At the r2SCAN+rVV10 level, a single Co adatom on Zn-substituted Al(111) (Zn in 1/4 of the top layer) (remark: this method missed its lab check on metal adatoms; a lower site may have been missed; the adatom is metastable, as it's lower once it enters or rearranges the surface; functionals disagree on its spin; the added element's arrangement is assumed) shows an adsorption energy relative to the free atom (negative = bound) of -3.201 eV.
According to HSE06, Y on Al's site next to Zn on Al's site in alpha-Al2O3 [R-3c] (charge +2, spin 3/2, about C1 symmetry, nucleus: O with 4 Al at 1.88 to 2.04 Å, 2.45 Å from the atom with the most spin) (remark: the ground state is unsure) has a p-orbital spin population in the atom's PAW sphere of 0.131 electrons.
According to HSE06, a defect pair of a substitutional Y impurity at the Zr site and a vacancy on the O sublattice in ordered Hf0.5Zr0.5O2 [Pc] (polar orthorhombic phase, Hf and Zr in alternate (001) planes, charge 0, spin 1/2, on the O site with 1 Hf and 2 Zr at a mean 2.11 Å, about C1 symmetry, nucleus: O with 2 Hf at 2.04 to 2.13 Å and 1 Zr at 2.17 Å, 2.13 Å from the atom with the most spin) has a ¹⁷O HFC principal value A_ii (lowest in magnitude) of -5.99 MHz, an intermediate-magnitude principal value of the ¹⁷O hyperfine tensor of -6.14 MHz, a ¹⁷O HFC principal value A_ii (greatest in magnitude) of -11.6 MHz and a core correction A_1c to the ¹⁷O Fermi-contact hyperfine coupling of 1.04 MHz.
According to HISS, a substitutional Ru impurity at the Cd site in cadmium telluride (M_tot = 3 μ_B at q = +1, M_tot = 4 μ_B at q = 0, metastable state at q = +1) (remark: a lower electronic state was found; one charge would lose its carrier to a band; from an extrapolated curve; such barriers missed their lab check, and real ones can be far lower) has a classical hole capture barrier at charge 0 from the configuration coordinate diagram of 0.06 eV and a Marcus barrier for hole capture in charge state 0 of 0.06 eV.
At the PBEsol level, a BaZrO3-based perovskite alloy with 1 La on the Ba sublattice and 1 N on the O sublattice per 8 formula units (most stable configuration found, fully relaxed cell, P1 symmetry) (remark: not checked against measurements) shows a calculated VBM–CBM gap of 2.5 eV.
At the r2SCAN+rVV10 level, a C atom (bonded to H, 2 C and Co; one of 5 alike) of intact adsorbed CoCp(CO)2 on clean AlN(10-10) surface (surface coverage 1.08 nm⁻²) shows a d(C–H) of 1.08 Å, a minimum C–C bond length of 1.41 Å, a longest C-C bond distance of 1.43 Å, a d(C–Co) of 2.11 Å and a vertical distance above the highest heavy atom of the adsorbate-free surface of 4.4 Å.
At the r2SCAN level, an O atom (bonded to 1 In, 1 Ga and 1 Zn; 3.42 Å from the defect) at an O vacancy holding one H (charge +1; as H on metal; the missing O was bonded to 1 In and 3 Zn; nearest metals Zn at 1.9 Å, Zn at 2.3 Å, Zn at 2.5 Å, In at 2.8 Å and Zn at 3.8 Å) in amorphous In-Ga-Zn oxide (In:Ga:Zn = 2:1:2) (remark: not checked against measurements; a learned potential made the glass; without the cell's charged background, about 0.2 eV higher per unit of positive charge; with the core hole its sign may differ) shows an initial-state O 1s binding energy relative to the average for oxygen in the defect-free film of -0.17 eV and an O 1s binding energy shift without final-state effects, relative to the same atom in the absence of the defect of -0.06 eV.
According to binary-encounter-Bethe (BEB) theory on G0W0 levels//ωB97X-D3(BJ), gaseous Zn(OH)2 (name: dihydroxozinc) (remark: not checked against measurements) has a ⟨σ_ion v⟩ for Maxwellian electrons at kT_e = 2 eV of 9.7e-17 m³/s, a ⟨σ_ion v⟩ for Maxwellian electrons at kT_e = 3 eV of 9.5e-16 m³/s, a ⟨σ_ion v⟩ for Maxwellian electrons at kT_e = 5 eV of 7e-15 m³/s and a ⟨σ_ion v⟩ for Maxwellian electrons at kT_e = 10 eV of 4e-14 m³/s.